r²SCAN+rVV10 predicts that HgCd3Te4 [P-43m] has a Hg 5d PDOS per atom integrated over occupied states of 10, a band center ε_5d − E_VBM of occupied Hg states of -6.69 eV, a Cd 4d PDOS per atom integrated over occupied states of 10, a band center ε_4d − E_VBM of occupied Cd states of -8.41 eV, a Te 5s PDOS per atom integrated over occupied states of 1.9 and a band center ε_5s − E_VBM of occupied Te states of -10.94 eV.
r²SCAN predicts that SnNi4Sr2As3 [P-4m2, #115] has a Ni 3d PDOS per atom integrated over occupied states of 9.0, an occupied Ni 3d band centre relative to E_F of -1.80 eV, a Sn 5s PDOS per atom integrated over occupied states of 1.5, an occupied Sn 5s band centre relative to E_F of -7.69 eV, a Sn 5p PDOS per atom integrated over occupied states of 2.9 and an occupied Sn 5p band centre relative to E_F of -3.34 eV.
r²SCAN+rVV10 predicts that C18H12N4 [P-1, #2] has a C 2p PDOS per atom integrated over occupied states of 2.7, a band center ε_2p − E_VBM of occupied C states of -5.07 eV, a H 1s PDOS per atom integrated over occupied states of 0.7, a band center ε_1s − E_VBM of occupied H states of -5.97 eV, a N 2p PDOS per atom integrated over occupied states of 3.5 and a band center ε_2p − E_VBM of occupied N states of -3.78 eV.
r²SCAN gives GdNa9Ge4S12 [C2, #5] a S 3p PDOS per atom integrated over occupied states of 4.9 and a band center ε_3p − E_VBM of occupied S states of -1.81 eV.
r²SCAN gives Ag2SrP2 [I4/mmm, #139] an Ag 4d PDOS per atom integrated over occupied states of 9.8, an occupied Ag 4d band centre relative to E_F of -5.62 eV, a P 3p PDOS per atom integrated over occupied states of 4.2 and an occupied P 3p band centre relative to E_F of -4.13 eV.
r²SCAN gives Al3KFr2F12 [R-3m, #166] a K 3p PDOS per atom integrated over occupied states of 6.0, a band center ε_3p − E_VBM of occupied K states of -8.89 eV, an Al 3p PDOS per atom integrated over occupied states of 0.5, a band center ε_3p − E_VBM of occupied Al states of -3.49 eV, a F 2p PDOS per atom integrated over occupied states of 5.7 and a band center ε_2p − E_VBM of occupied F states of -1.71 eV.
r²SCAN predicts that CuIrMg2 [Fm-3m, #225] has an Ir 5d PDOS per atom integrated over occupied states of 8.8, an occupied Ir 5d band centre relative to E_F of -2.21 eV, a Cu 3d PDOS per atom integrated over occupied states of 9.8 and an occupied Cu 3d band centre relative to E_F of -3.04 eV.
r²SCAN+rVV10 gives W2NCl9 [P21/c] a W 5d PDOS per atom integrated over occupied states of 3.6, a band center ε_5d − E_VBM of occupied W states of -3.55 eV, a N 2p PDOS per atom integrated over occupied states of 3.7, a band center ε_2p − E_VBM of occupied N states of -2.94 eV, a Cl 3p PDOS per atom integrated over occupied states of 5.2 and a band center ε_3p − E_VBM of occupied Cl states of -1.83 eV.
r²SCAN gives In2AuHf [P4/mmm, #123] an In 5p PDOS per atom integrated over occupied states of 2.2 and an occupied In 5p band centre relative to E_F of -3.76 eV.
r²SCAN gives Al5Zr2Si [Pbam, #55] a Zr 4d PDOS per atom integrated over occupied states of 3.5, an occupied Zr 4d band centre relative to E_F of -2.94 eV, an Al 3p PDOS per atom integrated over occupied states of 2.1, an occupied Al 3p band centre relative to E_F of -4.19 eV, a Si 3p PDOS per atom integrated over occupied states of 2.7 and an occupied Si 3p band centre relative to E_F of -4.19 eV.
r²SCAN gives PdIr8 [I4/mmm, #139] a Pd 4d PDOS per atom integrated over occupied states of 9.1, an occupied Pd 4d band centre relative to E_F of -3.92 eV, an Ir 5d PDOS per atom integrated over occupied states of 7.8 and an occupied Ir 5d band centre relative to E_F of -3.95 eV.
r²SCAN+rVV10 predicts that C12H21ClO3Sn2 [P-1] has a C 2p PDOS per atom integrated over occupied states of 3.0, a band center ε_2p − E_VBM of occupied C states of -3.84 eV, an O 2p PDOS per atom integrated over occupied states of 4.8, a band center ε_2p − E_VBM of occupied O states of -3.02 eV, a Cl 3p PDOS per atom integrated over occupied states of 5.5 and a band center ε_3p − E_VBM of occupied Cl states of -1.34 eV.